interstitial F in a stack of orthorhombic Hf0.5Zr0.5O2 between TiN(111) electrodes with 5.6 more O per nm², 7.9 Å from the electrode's outer plane at interface 1, in the orthorhombic Hf0.5Zr0.5O2, 6.3×10¹³ per cm² by r²SCAN (remark: one site in one model; only one void was searched; not checked against measurements) → E_form (E_F = electrode Fermi level, μ referenced to molecular F₂) -4.29 eV
O_N in the TiN(001)/m-HfO₂(010)/TiN(001) stack, in the electrode, 4.2 Å from interface 2, coordinated by 6 Ti, 9.4×10¹³ cm⁻² by LAK (remark: one site in one model; not checked against measurements) → E_form (E_F = electrode Fermi level, μ referenced to molecular O₂ and N₂) -1.77 eV